DFT results

Task: estimate the GGA-PBEsol result for TbNi3ZnSn (R3m).
Answer: volume per atom 14.7 Å³ per atom

Q: What does VASP (PBEsol with hybrid band edges) give for GaSb, doped with 10^20.53 cm⁻³ Zn, grown at 700 °C with anion share 0.5 (remark: in holes, at the solubility limit)?
A: The doping limit in cm⁻³ (log10) is 20.33.

Task: estimate the r²SCAN result for Mn2BiO6 (P-31m, #162).
Answer: volume per atom 11.1 Å³ per atom

Q: What does DFT-LDA give for Ni4Pr3Sr (P2_1/m, #11) (compare: mixture) (remark: 4f levels left out)?
A: The LDA equilibrium volume is 21.31 Å³ per atom and the LDA-calculated formation enthalpy ΔH_f at 0 K is -0.189 eV per atom.